{"formula": "HfPd14Ag", "sg": "P4/mmm, tetragonal", "case": "neutral vacancy on the Pd sublattice (site 5 of 5), 32-atom host supercell", "xc": "r²SCAN+SOC", "density of states within about 0.4 eV of the Fermi level [states/eV per atom]": 1.021}
{"formula": "ZnNbF6", "sg": "R-3, rhombohedral", "case": "neutral vacancy on the Nb sublattice, 32-atom host supercell", "xc": "r²SCAN+SOC", "density of states within about 0.4 eV of the Fermi level [states/eV per atom]": 0.768}
{"formula": "Ti3Ta2Al2C3", "sg": "R-3m, rhombohedral", "case": "neutral vacancy on the Ti sublattice (3-fold site), 40-atom host supercell", "xc": "r²SCAN+SOC", "density of states within about 0.4 eV of the Fermi level [states/eV per atom]": 0.385}
{"formula": "Mo5RuAl2", "sg": "P-4m2", "case": "neutral Al-on-Ru antisite, 32-atom cell", "xc": "DFT (r2SCAN)", "density of states within about 0.4 eV of the Fermi level [states/eV per atom]": 0.517}
{"formula": "ordered Sn0.5Ge0.25Si0.25", "sg": "P-3m1, trigonal", "case": "neutral vacancy on the Si sublattice, 32-atom host supercell", "xc": "DFT (r2SCAN)", "density of states within about 0.4 eV of the Fermi level [states/eV per atom]": 0.263}
{"formula": "Y5ScIn2N2", "sg": "I4/mmm, tetragonal", "xc": "r²SCAN+rVV10", "density of states within about 0.4 eV of the Fermi level [states/eV per atom]": 0.414}
{"formula": "Hf2TaSe6", "case": "neutral vacancy on the Hf sublattice in a sheet, 27-atom host supercell", "xc": "DFT (r2SCAN)", "remark": "doubtful", "density of states within about 0.4 eV of the Fermi level [states/eV per atom]": 0.292}
{"formula": "GaAlNP", "sg": "P-4m2, tetragonal", "case": "O substituting for N, 1-in-8 replacement", "xc": "r²SCAN-L", "density of states within about 0.4 eV of the Fermi level [states/eV per atom]": 0.065}
{"formula": "Mg3Ru2Ga3", "sg": "P-62m, hexagonal", "case": "neutral Ga-on-Mg antisite, 24-atom host supercell", "xc": "BLYP", "density of states within about 0.4 eV of the Fermi level [states/eV per atom]": 0.479}
{"formula": "HfSnS2Te2", "sg": "P3m1, trigonal", "xc": "rev-vdW-DF2", "density of states within about 0.4 eV of the Fermi level [states/eV per atom]": 0.347}
{"formula": "BaPdGa", "sg": "P63/mmc, hexagonal", "case": "neutral vacancy on the Ba sublattice, 24-atom host supercell", "xc": "DFT (r2SCAN)", "density of states within about 0.4 eV of the Fermi level [states/eV per atom]": 0.721}
{"formula": "Ti4TaN4", "sg": "I4/m, tetragonal", "case": "neutral vacancy on the N sublattice, 36-atom host supercell", "xc": "DFT-PBEsol", "density of states within about 0.4 eV of the Fermi level [states/eV per atom]": 0.461}